Simulation summary

LiTlCdO3 (Pmn21, No. 31); DFT (r2SCAN); theoretical density: 8.30 g/cm³; cohesive energy Ec: 3.45 eV per atom
KN3 (P2/m); DFT (r2SCAN); theoretical density: 1.98 g/cm³; decomposition energy (negative if stable): 24 meV/atom; cohesive energy Ec: 3.97 eV per atom [measured: KN3 (body-centred tetragonal, I4/mcm): density = 2.04 g/cm³]
NaOH·H2O (Pc); rev-vdW-DF2; theoretical density: 1.57 g/cm³ [measured: NaOH(H2O)1 (orthorhombic, Pbca): density = 1.72 g/cm³]
K2GaNbO5 (P63/mmc, No. 194); DFT (r2SCAN); theoretical density: 3.94 g/cm³; cohesive energy Ec: 5.22 eV per atom
SbAsO3 (Pca21, No. 29); r²SCAN+rVV10; theoretical density: 5.07 g/cm³; decomposition energy (negative if stable): 38 meV/atom; cohesive energy Ec: 4.23 eV per atom
MS2-lithium monoboride; DFT (r2SCAN); theoretical density: 1.29 g/cm³; decomposition energy (negative if stable): 41 meV/atom; cohesive energy Ec: 4.08 eV per atom; N(EF): 0.15 per eV per atom
KThSe4 (Cmmm, No. 65); DFT-PBEsol; theoretical density: 5.50 g/cm³; N(EF): 0.11 per eV per atom
Ti2ZnC MAX phase; DFT (r2SCAN); theoretical density: 5.25 g/cm³; decomposition energy (negative if stable): 62 meV/atom; cohesive energy Ec: 5.23 eV per atom; N(EF): 0.51 per eV per atom
CsSrCl3 (P4/mbm); r²SCAN+rVV10; theoretical density: 3.14 g/cm³; decomposition energy (negative if stable): 21 meV/atom; cohesive energy Ec: 4.02 eV per atom
ScAl3C3 (P63/mmc, No. 194); r²SCAN+rVV10; theoretical density: 3.33 g/cm³; cohesive energy Ec: 6.02 eV per atom
α-stannous selenide (Pnma, No. 62); r²SCAN+rVV10; theoretical density: 6.10 g/cm³; decomposition energy (negative if stable): 5 meV/atom; cohesive energy Ec: 3.56 eV per atom [measured: density = 6.18 g/cm³ (orthorhombic distorted rock salt, 300 K), cohesive energy = 619 kJ/mol, or 3.21 eV per atom (heats of formation)]
RaHfS3 (P63/mmc, No. 194); DFT (r2SCAN); theoretical density: 6.30 g/cm³; decomposition energy (negative if stable): 31 meV/atom; cohesive energy Ec: 5.41 eV per atom